DFT results

Q: What does DFT-LDA give for Sn2GeSi in R3m (+1.5% biaxial strain in the (0001) plane)?
A: The energy relative to the unstrained structure is 4.905 meV/atom and the average of the two in-plane principal stresses (tension taken as positive) is 1.874 GPa.

Task: estimate the GFN1-xTB (tight binding) result for In2Al2NP3 in Amm2 (-1.5% biaxial strain in the (001) plane).
Answer: energy relative to the unstrained structure 2.466 meV/atom and average of the two in-plane principal stresses (tension taken as positive) -1.245 GPa

Q: What does PET-MAD-S 1.6 (machine-learned potential) give for Bi2O2Se in I4/mmm (-3% biaxial strain in the (110) plane)?
A: The energy relative to the unstrained structure is 17.93 meV/atom and the average of the two in-plane principal stresses (tension taken as positive) is -5.510 GPa.

Task: estimate the GGA-PBEsol result for stannite Cu2CdSiTe4 in I-42m (+1% biaxial strain in the (110) plane).
Answer: energy relative to the unstrained structure 1.686 meV/atom and average of the two in-plane principal stresses (tension taken as positive) 0.984 GPa